Calculated properties

compound  symmetry  functional  remark  result
Na3Ce2SmS6  C2/m  HSE06  4f levels left out  computed least direct gap 2.89 eV
Ca2ZnSbP  P21/m  HSE06  -  computed least direct gap 1.35 eV; computed band gap with spin-orbit coupling 0.90 eV; computed least direct gap with spin-orbit coupling 1.32 eV
chopinite magnesium phosphate  P21/c  HSE06  -  computed least direct gap 7.30 eV; computed band gap with spin-orbit coupling 7.30 eV
C14H8Br2  P21  r2SCAN+rVV10  -  computed least direct gap 3.05 eV
Rb2MgSnTe4  I-42m  HSE06  -  computed least direct gap 1.96 eV; computed band gap with spin-orbit coupling 1.52 eV; computed least direct gap with spin-orbit coupling 1.94 eV
AgPb2PaS5  Cmc21  HSE06  -  computed least direct gap 2.27 eV; computed band gap with spin-orbit coupling 1.76 eV; computed least direct gap with spin-orbit coupling 1.94 eV
Na3MnRh2Se6  C2/m  HSE06  -  computed least direct gap 0.22 eV
Fr4AtBr3  Cmmm  HSE06  -  computed least direct gap 4.17 eV; computed band gap with spin-orbit coupling 3.41 eV; computed least direct gap with spin-orbit coupling 3.41 eV